Simulation summary

According to PET-MAD-S 1.6 (machine-learned potential), SrCu2Si [P63/mmc, No. 194] has a Hill-averaged shear modulus GH of 38.02 GPa, a Young's modulus E in the Hill approximation of 96.84 GPa, an elastic tensor component C11 of 174.5 GPa, an elastic tensor component C12 of 47.68 GPa, an elastic tensor component C13 of 25.60 GPa and an elastic tensor component C33 of 114.2 GPa.
According to PBEsol, ordered Cd0.5Hg0.5S0.5Te0.5 [Pmm2, No. 25] has a Hill-averaged shear modulus GH of 13.77 GPa, a Young's modulus E in the Hill approximation of 37.80 GPa, a Poisson's ratio (Voigt–Reuss–Hill average) of 0.372, a longitudinal wave speed cL in a polycrystal of 3.188 km/s, a S-wave velocity of the polycrystalline material of 1.438 km/s and an elastic-constant Debye temperature TD of 156.3 K.
At the PET-OMat-S (machine-learned potential) level, Pb2TiSe2S2 [Fmm2, No. 42] shows a Hill-averaged shear modulus GH of 10.44 GPa, a Young's modulus E in the Hill approximation of 27.43 GPa, a Poisson's ratio (Voigt–Reuss–Hill average) of 0.314, a longitudinal wave speed cL in a polycrystal of 2.725 km/s, a S-wave velocity of the polycrystalline material of 1.421 km/s and an elastic-constant Debye temperature TD of 150.0 K.
According to r2SCAN, GaAlSb2 [R3m] has a Hill-averaged shear modulus GH of 32.95 GPa, a Young's modulus E in the Hill approximation of 82.26 GPa, an energy relative to the P-4m2 phase of -2.12 meV per atom, a Poisson's ratio (Voigt–Reuss–Hill average) of 0.248 and an empirically estimated Vickers hardness of 4.976 GPa. As measured, Al0.5Ga0.5Sb (alloy, F-43m) has a Knoop hardness of 335 kgf/mm² (polycrystal).
At the PET-OMat-S (machine-learned potential) level, CoSnPb [Ima2, No. 46] shows a Hill-averaged shear modulus GH of 36.78 GPa, a Young's modulus E in the Hill approximation of 94.66 GPa, a highest Gamma-point phonon wavenumber of the calculated cell of 174.8 1/cm, a Poisson's ratio (Voigt–Reuss–Hill average) of 0.287, a longitudinal wave speed cL in a polycrystal of 3.397 km/s and a S-wave velocity of the polycrystalline material of 1.857 km/s.
At the PET-OMAD-S (machine-learned potential) level, PtAl4 [I4/mmm, No. 139] shows a Hill-averaged shear modulus GH of 41.30 GPa, a Young's modulus E in the Hill approximation of 109.0 GPa, an elastic tensor component C11 of 144.2 GPa, an elastic tensor component C12 of 79.51 GPa, an elastic tensor component C13 of 70.88 GPa and an elastic tensor component C33 of 179.0 GPa.
At the MACE-MPA-0 (machine-learned potential) level, Mg2RuSn [P63/mmc, No. 194] shows a Hill-averaged shear modulus GH of 30.32 GPa, a Young's modulus E in the Hill approximation of 80.30 GPa, an elastic tensor component C11 of 139.4 GPa, an elastic tensor component C12 of 102.9 GPa, an elastic tensor component C13 of 24.41 GPa and an elastic tensor component C33 of 124.7 GPa.
At the SevenNet-0 (machine-learned potential) level, CaZnSi2N4 [I-4, No. 82] shows a Hill-averaged shear modulus GH of 61.68 GPa, a Young's modulus E in the Hill approximation of 162.2 GPa, an elastic tensor component C11 of 266.4 GPa, an elastic tensor component C12 of 103.4 GPa, an elastic tensor component C13 of 127.2 GPa and an elastic tensor component C33 of 141.3 GPa.